DFT results

Within r²SCAN on HSE06 geometries, the N self-interstitial paired with B incorporated on the Ga sublattice in GaN (charge 0, spin 1/2, about Cs symmetry, nucleus: Ga with 4 N at 1.91 to 2.01 Å, 2.41 Å from the atom with the most spin, mean of 2 alike) is found to have a C<sub>Q</sub>(⁶⁹Ga) of 34.0 MHz and a Voronoi spin population of the atom of 0.017 electrons. Mn on Ga's site in β-Ga2O3 (C2/m) (charge 0, spin 2, on the Ga site with 6 O at a mean 2.00 Å, about C1 symmetry, nucleus: Ga with 4 O at 1.83 to 1.87 Å, 3.28 Å from the atom with the most spin, mean of 2 alike) was studied in r²SCAN on HSE06 geometries, where its C<sub>Q</sub>(⁶⁹Ga) equals 14.5 MHz and its Voronoi spin population of the atom equals 0.003 electrons. A Zn vacancy paired with Sn incorporated on the Ga sublattice in ZnGaInO<sub>4</sub> (P2/m) (Ga and Zn ordered in rows, charge 0, spin 1/2, about C1 symmetry, nucleus: Ga with 5 O at 1.86 to 2.18 Å, 4.46 Å from the atom with the most spin) was studied in DD-PBE0 on HSE06 geometries (remark: this charge is never the stable one), where its C<sub>Q</sub>(⁶⁹Ga) equals 16.1 MHz and its Voronoi spin population of the atom equals 0.000 electrons.